crystal & case & theory & remark & result \\
\hline
O monovacancy close to the am-SiO2/beta-Ga2O3(-201) heterointerface & 1.0 Å inside β-phase Ga2O3 from interface #1 & HISS & one site in one model; the same calculation in HSE06 missed its lab check & charge transition level (CTL) +2/0 with the β-Ga2O3 VBM set to zero 3.13 eV \\
O monovacancy close to the am-Al2O3/beta-Ga2O3(-201) heterointerface & 3.1 Å deep in a-Al2O3, measured from interface 1 & HISS & one site in one model; one charge is only metastable; a lower structure may be missing; the same calculation in HSE06 missed its lab check & charge transition level (CTL) +2/+1 with the β-Ga2O3 VBM set to zero 6.03 eV; charge transition level (CTL) +2/0 with the β-Ga2O3 VBM set to zero 5.60 eV \\